Calculated properties

## corundum (Al2O3), substitutional Re impurity at the Al site, charge +1, spin 3/2, about C3 symmetry, nucleus: Re with 6 O at 1.98 to 2.02 Å, part of the defect and with the most spin
r2SCAN on HSE06 geometries results
remark: transition-metal guests' couplings missed their lab check; the orbital term is left out, and may be large
axial ¹⁸⁷Re hyperfine coupling b (A∥ = a + 2b): 3.27 MHz